Computed values

amorphous Y0.51Si0.49Ox
functional: r2SCAN with HSE06's shift
remark: a learned potential made the glass
theoretical Tauc gap: 6.17 eV
n at 633 nm: 1.770

amorphous Hf30Si30Ta24Nb16 oxide
functional: r2SCAN
remark: a learned potential made the glass
static relative permittivity: 14.1

amorphous HfTaAlOx (Hf:Ta:Al = 85:10:5)
functional: r2SCAN with HSE06's shift
remark: a learned potential made the glass
theoretical Tauc gap: 5.07 eV
n at 633 nm: 2.077

amorphous La-Al-Hf-O-N (cation ratio La:Al:Hf = 51:33:16, N/(N+O) = 0.47)
functional: r2SCAN
remark: a learned potential made the glass
static relative permittivity: 22.3

amorphous Ga–Si–Se (8 at.% Ga, 29 at.% Si and 63 at.% Se)
functional: r2SCAN with HSE06's shift
remark: a learned potential made the glass
n at 1550 nm: 2.172

amorphous Si–Se (42 at.% Si and 58 at.% Se)
functional: r2SCAN
remark: a learned potential made the glass
static relative permittivity: 6.28

amorphous Hf-Al-O-N (cation ratio Hf:Al = 53:47, N/(N+O) = 0.23)
functional: r2SCAN+rVV10
remark: a learned potential made the glass
material density: 7.192 g/cm³
Young's modulus: 163 GPa
average cation coordination: 5.30
average bond length d_avg: 2.005 Å
formation energy: -3.00 eV atom⁻¹

amorphous Si0.36P0.25Zn0.23Al0.16Ox
functional: r2SCAN with HSE06's shift
remark: a learned potential made the glass
theoretical Tauc gap: 5.10 eV
n at 633 nm: 1.540